* EtNH2 adsorbed on fluorinated monoclinic HfO2(-111), with 18.3 F per nm², molecular adsorbate, areal density 0.76 nm⁻²: r2SCAN+rVV10 (remark: not checked against measurements; the surface is metastable, as it has a lower form; a bond of the surface opens) electronic adsorption energy ΔE_ads, exothermic negative -1.72 eV
* CO(ad) on Ru(0001) precovered with the same species at an areal density of 9.8 nm⁻², 1.02 nm² of surface per periodic cell: r2SCAN+rVV10//rev-vdW-DF2 (remark: the same calculation in rev-vdW-DF2 missed its lab check on clean surfaces) adsorbate binding energy (negative = attractive) -1.84 eV, adsorption energy difference from the bare surface (positive if weaker) 0.38 eV